DFT results

PBEsol+D3(BJ) gives Sn substituting for Mg (12-fold site) in MgB7 (C2/m) (1 in 8) (remark: doubtful: it includes the strain energy of another functional's geometry) a substitution energy of 5.24 eV.